First-principles data

MoPI (space group P-6m2), at 1.5 GPa
functional: PW91
density of electronic states g(E) within roughly 0.2 eV on either side of the Fermi level: 0.639 states/eV per atom

PtMnSr2O6 (space group P4/mmm)
functional: PW91
density of electronic states g(E) within roughly 0.2 eV on either side of the Fermi level: 0.555 states/eV per atom
near-E_F spin polarization: 16.66 %

Ga5Te3S2 (space group I4/mmm)
functional: PBEsol+D3(BJ)
density of electronic states g(E) within roughly 0.2 eV on either side of the Fermi level: 0.348 states/eV per atom

SnSi4CGe4 (space group R3m), at 4 GPa
functional: GFN1-xTB (tight binding)
density of electronic states g(E) within roughly 0.2 eV on either side of the Fermi level: 0.142 states/eV per atom

Sn2CGe (space group P3m1)
functional: LAK
density of electronic states g(E) within roughly 0.2 eV on either side of the Fermi level: 0.083 states/eV per atom

NiCo2Si6 (space group P-3m1), -0.5% (0001) biaxial strain
functional: DFT (PBEsol)
density of electronic states g(E) within roughly 0.2 eV on either side of the Fermi level: 0.230 states/eV per atom
average in-plane normal stress (+ tensile, − compressive): -1.812 GPa

D022 TaAl3 (space group I4/mmm), +1% uniaxial strain along [001]
functional: r2SCAN meta-GGA
density of electronic states g(E) within roughly 0.2 eV on either side of the Fermi level: 0.141 states/eV per atom

NiMn2S2Se (space group P3m1), -1% (11-20) biaxial strain
functional: DFT (PBEsol)
remark: doubtful
density of electronic states g(E) within roughly 0.2 eV on either side of the Fermi level: 0.551 states/eV per atom
near-E_F spin polarization: 23.50 %
maximum local spin moment: 3.684 μ_B
E(ε) − E(0): 1.682 meV per atom
average in-plane normal stress (+ tensile, − compressive): -1.593 GPa

InAlNSb (space group Pmm2), on the lattice of GaAlNSb
functional: revPBE
density of electronic states g(E) within roughly 0.2 eV on either side of the Fermi level: 0.276 states/eV per atom

PtNiSi2 (space group Pmn21)
functional: optB88-vdW
density of electronic states g(E) within roughly 0.2 eV on either side of the Fermi level: 0.269 states/eV per atom

gamma-Nb4N3
functional: DFT (PBE)
density of electronic states g(E) within roughly 0.2 eV on either side of the Fermi level: 0.393 states/eV per atom

Ge2Ga2Te5 (space group P-3m1)
functional: rev-vdW-DF2
density of electronic states g(E) within roughly 0.2 eV on either side of the Fermi level: 0.384 states/eV per atom

W2N (space group I41/amd)
functional: DFT (PBEsol)
density of electronic states g(E) within roughly 0.2 eV on either side of the Fermi level: 0.569 states/eV per atom

rhombohedral elemental bismuth (space group R-3m), -1.5% (0001) biaxial strain
functional: rSCAN
density of electronic states g(E) within roughly 0.2 eV on either side of the Fermi level: 0.092 states/eV per atom
E(ε) − E(0): 3.509 meV per atom
average in-plane normal stress (+ tensile, − compressive): -0.974 GPa

V2HfO6 (space group C222), -3% (100) biaxial strain
functional: r2SCAN meta-GGA
density of electronic states g(E) within roughly 0.2 eV on either side of the Fermi level: 0.179 states/eV per atom
near-E_F spin polarization: 100 %
maximum local spin moment: 0.991 μ_B

Pb3GeSSe7, 2D form
functional: PW91
density of electronic states g(E) within roughly 0.2 eV on either side of the Fermi level: 0.400 states/eV per atom

Ni4Co2FeMn (space group Pmm2), +4.5% [010]/[001] shear strain
functional: vdW-DF-cx
density of electronic states g(E) within roughly 0.2 eV on either side of the Fermi level: 1.023 states/eV per atom
near-E_F spin polarization: -6.66 %
maximum local spin moment: 2.970 μ_B

InSb (space group Pmmn)
functional: DFT (PBE)
density of electronic states g(E) within roughly 0.2 eV on either side of the Fermi level: 0.428 states/eV per atom
mean magnitude of the group velocity on the Fermi surface: 10.10 10⁵ m/s

gold, +4.5% equibiaxial strain in (001), other strain components zero
functional: r2SCAN meta-GGA
density of electronic states g(E) within roughly 0.2 eV on either side of the Fermi level: 0.287 states/eV per atom
mean magnitude of the group velocity on the Fermi surface: 13.94 10⁵ m/s

CrBC (space group R-3m)
functional: revTPSS
density of electronic states g(E) within roughly 0.2 eV on either side of the Fermi level: 0.656 states/eV per atom

SnAl2BaO6 (space group P4/mmm)
functional: DFT (PBE)
density of electronic states g(E) within roughly 0.2 eV on either side of the Fermi level: 0.248 states/eV per atom

molybdenum diarsenide (space group C2/m), starting from the C2 structure
functional: optB88-vdW
density of electronic states g(E) within roughly 0.2 eV on either side of the Fermi level: 0.351 states/eV per atom

HgGeSeTe (space group P4/mmm)
functional: DFT (PBEsol)
density of electronic states g(E) within roughly 0.2 eV on either side of the Fermi level: 0.325 states/eV per atom
mean magnitude of the group velocity on the Fermi surface: 6.318 10⁵ m/s

NiZnPCl (space group I-4m2), P = 3 GPa
functional: DFT (PBE)
density of electronic states g(E) within roughly 0.2 eV on either side of the Fermi level: 0.550 states/eV per atom

NiMoSi4 (space group R-3m), P = 2.5 GPa
functional: DFT-LDA
remark: doubtful
density of electronic states g(E) within roughly 0.2 eV on either side of the Fermi level: 0.254 states/eV per atom

HfTiN2 (space group Pmmn), -1% biaxial strain in the (001) plane
functional: DFT (PBEsol)
density of electronic states g(E) within roughly 0.2 eV on either side of the Fermi level: 0.364 states/eV per atom

MoTaC2 (space group Pmm2), fixed WMoC2 cell
functional: r2SCAN meta-GGA
density of electronic states g(E) within roughly 0.2 eV on either side of the Fermi level: 0.565 states/eV per atom
mean magnitude of the group velocity on the Fermi surface: 4.033 10⁵ m/s

molybdenum monophosphide (space group P-6m2), -2.4% [0001] uniaxial strain
functional: r2SCAN meta-GGA
density of electronic states g(E) within roughly 0.2 eV on either side of the Fermi level: 0.412 states/eV per atom
mean magnitude of the group velocity on the Fermi surface: 5.937 10⁵ m/s
E(ε) − E(0): 11.32 meV per atom
uniaxial stress (+ tensile, − compressive): -10.38 GPa

CaZrPd4Bi2 (space group R-3m), at 8 GPa
functional: DFT (PBEsol)
density of electronic states g(E) within roughly 0.2 eV on either side of the Fermi level: 0.267 states/eV per atom

NiAgSrAs2 (space group I-4m2), +1% (001) biaxial strain
functional: SCAN
density of electronic states g(E) within roughly 0.2 eV on either side of the Fermi level: 0.349 states/eV per atom

NiIrGe2 (space group Pmn21), +2% equibiaxial strain in (001), other strain components zero
functional: DFT (PBEsol)
density of electronic states g(E) within roughly 0.2 eV on either side of the Fermi level: 0.209 states/eV per atom
E(ε) − E(0): 14.36 meV per atom
average in-plane normal stress (+ tensile, − compressive): 7.780 GPa

MoZrN2 (space group R-3m), P = 10 GPa
functional: DFT (PBE)
density of electronic states g(E) within roughly 0.2 eV on either side of the Fermi level: 0.509 states/eV per atom
mean magnitude of the group velocity on the Fermi surface: 5.009 10⁵ m/s